First-principles data

When Pd4Ge [P2/m, No. 10] is calculated with MACE-MPA-0 (machine-learned potential), the maximum zone-centre vibrational frequency of the computational cell is 240.8 cm^-1.